With TASK on r2SCAN geometries, we obtain for chlorine-doped In2O3 (Ia-3) containing 4.8×10²⁰ cm⁻³ of substitutional Cl_O (1.04% of that sublattice) (periodic array of neutral dopants, at the undoped r2SCAN lattice, no spin-orbit coupling) (remark: not checked against measurements) a dopant-induced VB edge shift (host-core reference) of -0.016 eV, an unfolded spectral weight of the valence band maximum of 98 %, a percentage contribution of chlorine to the valence band maximum (VBM) of 0.1 %, a CBM energy of the doped crystal relative to the pristine CBM, after alignment at the host cores of -0.030 eV, a retained spectral weight at the conduction band minimum (CBM) of 99 % and an atom-projected weight of Cl at the conduction band edge EC of 0.5 %.
With LAK on r2SCAN geometries, we obtain for selenium-doped In2O3 (Ia-3) with [Se_O] = 1.9×10²¹ cm⁻³ (4.17% of that sublattice) (periodic array of neutral dopants, at the undoped r2SCAN lattice, no spin-orbit coupling) (remark: not checked against measurements) a dopant-induced VB edge shift (host-core reference) of -0.051 eV, an unfolded spectral weight of the valence band maximum of 85 %, a percentage contribution of selenium to the valence band maximum (VBM) of 0.5 %, a CBM energy of the doped crystal relative to the pristine CBM, after alignment at the host cores of 0.194 eV, a retained spectral weight at the conduction band minimum (CBM) of 93 % and an atom-projected weight of Se at the conduction band edge EC of 2.6 %.
With TASK on r2SCAN geometries, we obtain for boron-doped In2O3 (Ia-3) with [B_In] = 1.9×10²¹ cm⁻³ (6.25% of that sublattice) (periodic array of neutral dopants, site beside 6 O, at the undoped r2SCAN lattice, site symmetry 1, no spin-orbit coupling) (remark: not checked against measurements; another form is close in energy, and other methods may prefer it) a dopant-induced VB edge shift (host-core reference) of 0.060 eV, an unfolded spectral weight of the valence band maximum of 52 %, a percentage contribution of boron to the valence band maximum (VBM) of 0.0 %, a CBM energy of the doped crystal relative to the pristine CBM, after alignment at the host cores of 0.089 eV, a retained spectral weight at the conduction band minimum (CBM) of 90 % and an atom-projected weight of B at the conduction band edge EC of 0.7 %.
Calculations on Fd-3m diamond containing 1.4×10²¹ cm⁻³ of substitutional Sb (0.781% of all C sites) (periodic array of neutral dopants, at the undoped r2SCAN lattice, no spin-orbit coupling) with LAK on r2SCAN geometries (remark: not checked against measurements) yield a dopant-induced VB edge shift (host-core reference) of 0.083 eV, an unfolded spectral weight of the valence band maximum of 92 %, a percentage contribution of antimony to the valence band maximum (VBM) of 4.9 %, a CBM energy of the doped crystal relative to the pristine CBM, after alignment at the host cores of -0.119 eV, a retained spectral weight at the conduction band minimum (CBM) of 96 % and an atom-projected weight of Sb at the conduction band edge EC of 7.7 %.
Calculations on F-43m GaSb containing 5.5×10²⁰ cm⁻³ of Ca_Ga defects (3.12% of Ga sites) (periodic array of neutral dopants, at the undoped r2SCAN+rVV10 lattice, site symmetry 3m, no spin-orbit coupling) with r2SCAN (remark: not checked against measurements; another form is close in energy, and other methods may prefer it) yield a dopant-induced VB edge shift (host-core reference) of 0.112 eV, an unfolded spectral weight of the valence band maximum of 89 %, a percentage contribution of calcium to the valence band maximum (VBM) of 0.6 %, a CBM energy of the doped crystal relative to the pristine CBM, after alignment at the host cores of 0.092 eV, a retained spectral weight at the conduction band minimum (CBM) of 88 % and an atom-projected weight of Ca at the conduction band edge EC of 0.1 %.
Calculations on GaAs (F-43m) with F on 3.12% of the As sites (6.9×10²⁰ cm⁻³) (periodic array of neutral dopants, at the undoped r2SCAN lattice, site symmetry mm2, no spin-orbit coupling) with r2SCAN (remark: not checked against measurements) yield a dopant-induced VB edge shift (host-core reference) of -0.093 eV, an unfolded spectral weight of the valence band maximum of 86 %, a percentage contribution of fluorine to the valence band maximum (VBM) of 0.4 %, a CBM energy of the doped crystal relative to the pristine CBM, after alignment at the host cores of 0.121 eV, a retained spectral weight at the conduction band minimum (CBM) of 79 % and an atom-projected weight of F at the conduction band edge EC of 0.1 %.
With TASK on r2SCAN geometries, we obtain for InP (F-43m) with Hg on 6.25% of the In sites (1.2×10²¹ cm⁻³) (periodic array of neutral dopants, at the undoped r2SCAN+rVV10 lattice, no spin-orbit coupling) (remark: not checked against measurements) a dopant-induced VB edge shift (host-core reference) of 0.201 eV, an unfolded spectral weight of the valence band maximum of 93 %, a percentage contribution of mercury to the valence band maximum (VBM) of 5.9 %, a CBM energy of the doped crystal relative to the pristine CBM, after alignment at the host cores of 0.050 eV, a retained spectral weight at the conduction band minimum (CBM) of 100 % and an atom-projected weight of Hg at the conduction band edge EC of 2.8 %.
With HSE06 on r2SCAN geometries, we obtain for wurtzite CdS (P63mc) with In on 2.78% of the Cd sites (5.5×10²⁰ cm⁻³) (periodic array of neutral dopants, at the undoped r2SCAN+rVV10 lattice, no spin-orbit coupling) (remark: not checked against measurements) a dopant-induced VB edge shift (host-core reference) of -0.031 eV, an unfolded spectral weight of the valence band maximum of 97 %, a percentage contribution of indium to the valence band maximum (VBM) of 0.2 %, a CBM energy of the doped crystal relative to the pristine CBM, after alignment at the host cores of -0.153 eV, a retained spectral weight at the conduction band minimum (CBM) of 97 % and an atom-projected weight of In at the conduction band edge EC of 5.3 %.
Calculations on rutile GeO2 (P42/mnm) with W/(W+Ge) = 4.17% (1.5×10²¹ cm⁻³) (periodic array of neutral dopants, at the undoped r2SCAN lattice, site symmetry mmm, no spin-orbit coupling) with r2SCAN (remark: not checked against measurements; another form is close in energy, and other methods may prefer it; dopant states pin the Fermi level, so the carrier count is an estimate) yield a dopant-induced VB edge shift (host-core reference) of -0.029 eV, an unfolded spectral weight of the valence band maximum of 99 %, a percentage contribution of tungsten to the valence band maximum (VBM) of 0.1 %, a VBM spin splitting (minority − majority) of 0.010 eV, a CBM energy of the doped crystal relative to the pristine CBM, after alignment at the host cores of 0.174 eV and a retained spectral weight at the conduction band minimum (CBM) of 94 %.
With HSE06 on r2SCAN geometries, we obtain for MgZnO2(Pmc21):Ge_Zn 6.25%, 1.3×10²¹ cm⁻³ (ordered alloy, periodic array of neutral dopants, at the undoped r2SCAN lattice, site symmetry m, no spin-orbit coupling) (remark: not checked against measurements; another form is close in energy, and other methods may prefer it) a dopant-induced VB edge shift (host-core reference) of -0.005 eV, an unfolded spectral weight of the valence band maximum of 82 % and a percentage contribution of germanium to the valence band maximum (VBM) of 0.0 %.
With LAK on r2SCAN geometries, we obtain for ZnTe (F-43m) with I on 3.12% of the Te sites (5.6×10²⁰ cm⁻³) (periodic array of neutral dopants, at the undoped r2SCAN+rVV10 lattice, no spin-orbit coupling) (remark: not checked against measurements) a dopant-induced VB edge shift (host-core reference) of -0.060 eV, an unfolded spectral weight of the valence band maximum of 98 %, a percentage contribution of iodine to the valence band maximum (VBM) of 1.0 %, a CBM energy of the doped crystal relative to the pristine CBM, after alignment at the host cores of -0.074 eV, a retained spectral weight at the conduction band minimum (CBM) of 95 % and an atom-projected weight of I at the conduction band edge EC of 2.1 %.
With LAK on r2SCAN geometries, we obtain for F-43m GaSb containing 5.5×10²⁰ cm⁻³ of Te_Sb defects (3.12% of Sb sites) (periodic array of neutral dopants, at the undoped r2SCAN+rVV10 lattice, no spin-orbit coupling) (remark: not checked against measurements) a dopant-induced VB edge shift (host-core reference) of -0.065 eV, an unfolded spectral weight of the valence band maximum of 99 %, a percentage contribution of tellurium to the valence band maximum (VBM) of 1.7 %, a CBM energy of the doped crystal relative to the pristine CBM, after alignment at the host cores of -0.077 eV, a retained spectral weight at the conduction band minimum (CBM) of 99 % and an atom-projected weight of Te at the conduction band edge EC of 3.1 %.
With r2SCAN, we obtain for anatase-phase TiO2 (space group I41/amd) with 1.56% of the Ti atoms replaced by Hf (4.6×10²⁰ cm⁻³) (periodic array of neutral dopants, at the undoped r2SCAN lattice, no spin-orbit coupling) (remark: not checked against measurements) a dopant-induced VB edge shift (host-core reference) of -0.005 eV, an unfolded spectral weight of the valence band maximum of 100 %, a percentage contribution of hafnium to the valence band maximum (VBM) of 0.1 %, a CBM energy of the doped crystal relative to the pristine CBM, after alignment at the host cores of 0.012 eV, a retained spectral weight at the conduction band minimum (CBM) of 99 % and an atom-projected weight of Hf at the conduction band edge EC of 0.2 %.
With LAK on r2SCAN+rVV10 geometries, we obtain for 2H-phase WSe2 (P63/mmc) with 2.08% F-for-Se substitution (dopant concentration 6.7×10²⁰ cm⁻³) (bulk layered crystal, periodic array of neutral dopants, at the undoped r2SCAN+rVV10 lattice, site symmetry m, no spin-orbit coupling) (remark: not checked against measurements; another form is close in energy, and other methods may prefer it) a dopant-induced VB edge shift (host-core reference) of -0.007 eV, an unfolded spectral weight of the valence band maximum of 98 %, a percentage contribution of fluorine to the valence band maximum (VBM) of 0.2 %, a VBM spin splitting (minority − majority) of 0.019 eV, a CBM energy of the doped crystal relative to the pristine CBM, after alignment at the host cores of 0.008 eV and a retained spectral weight at the conduction band minimum (CBM) of 94 %.
Calculations on H-doped Zn2SnO4 (P4122) with 1.56% of the O sites substituted (7.7×10²⁰ cm⁻³) (periodic array of neutral dopants, site beside 3 Zn and 1 Sn, at the undoped r2SCAN lattice, site symmetry 1, no spin-orbit coupling) with r2SCAN (remark: not checked against measurements) yield a dopant-induced VB edge shift (host-core reference) of -0.018 eV, an unfolded spectral weight of the valence band maximum of 94 %, a percentage contribution of hydrogen to the valence band maximum (VBM) of 0.0 %, a CBM energy of the doped crystal relative to the pristine CBM, after alignment at the host cores of 0.113 eV, a retained spectral weight at the conduction band minimum (CBM) of 96 % and an atom-projected weight of H at the conduction band edge EC of 1.4 %.
Calculations on bromine-doped In2O3 (Ia-3) containing 9.5×10²⁰ cm⁻³ of substitutional Br_O (2.08% of that sublattice) (periodic array of neutral dopants, at the undoped r2SCAN lattice, no spin-orbit coupling) with TASK on r2SCAN geometries (remark: not checked against measurements) yield a dopant-induced VB edge shift (host-core reference) of -0.030 eV, an unfolded spectral weight of the valence band maximum of 96 %, a percentage contribution of bromine to the valence band maximum (VBM) of 1.3 %, a CBM energy of the doped crystal relative to the pristine CBM, after alignment at the host cores of -0.063 eV, a retained spectral weight at the conduction band minimum (CBM) of 98 % and an atom-projected weight of Br at the conduction band edge EC of 0.9 %.